DFT results

compound; theory; remark; result
GaS/MoxW1−xSe2 (x = 0.75) vdW heterojunction; HSE06 with r2SCAN's spin-orbit shift; -; "theoretical band gap Eg of Mo0.75W0.25Se2 1.776 eV; theoretical band gap Eg of GaS 3.297 eV"
Mo0.5W0.5Te2 on PtSeS; HSE06 with r2SCAN's spin-orbit shift; -; "theoretical band gap Eg of PtSeS 2.111 eV; theoretical band gap Eg of Mo0.5W0.5Te2 1.286 eV"
HfSSe on Mo0.5W0.5Se2; HSE06 with r2SCAN's spin-orbit shift; -; "theoretical band gap Eg of Mo0.5W0.5Se2 1.759 eV; theoretical band gap Eg of HfSSe 1.411 eV"
GeS/MoO3 vdW heterojunction; HSE06 with r2SCAN's spin-orbit shift; unreliable, as it has next to no gap; "theoretical band gap Eg of MoO3 3.037 eV; theoretical band gap Eg of GeS 2.380 eV"
ZrSSe/HfSe2 vdW heterojunction; HSE06 with r2SCAN's spin-orbit shift; -; "theoretical band gap Eg of HfSe2 1.132 eV; theoretical band gap Eg of ZrSSe 1.376 eV"
WSi2N4/HfSe3 vdW heterojunction; HSE06 with r2SCAN's spin-orbit shift; -; "theoretical band gap Eg of HfSe3 1.053 eV; theoretical band gap Eg of WSi2N4 2.730 eV"
In2Se3-tet/ZrS3 vdW heterojunction; HSE06 with r2SCAN's spin-orbit shift; -; "theoretical band gap Eg of ZrS3 2.013 eV; theoretical band gap Eg of In2Se3-tet 1.504 eV"
MoTeS/MoSSe vdW heterojunction; HSE06 with r2SCAN's spin-orbit shift; -; "theoretical band gap Eg of MoSSe 1.938 eV; theoretical band gap Eg of MoTeS 1.490 eV"